According to HSE06, Cd on Ga's site next to a vacancy of P in zinc-blende GaP [F-43m] (charge +1, spin 1/2, about Cs symmetry, nucleus: P with 4 Ga at 2.36 Å, 5.79 Å from the atom with the most spin, mean of 2 alike) (remark: this charge is never the stable one; the isotropic part lacks core polarization) has an isotropic ³¹P hyperfine coupling a of 14.3 MHz and an axial ³¹P hyperfine coupling b (A∥ = a + 2b) of 1.23 MHz.